Computed values

DFT (PBEsol) predicts that C2 Ge1 Si3 (Cc, no. 9) (+2.4% biaxial strain in the (001) plane, other dimensions held) (remark: doubtful: the gap is so narrow that the bands may be crossed or inverted) has a calculated minimum direct band gap of 0.086 eV.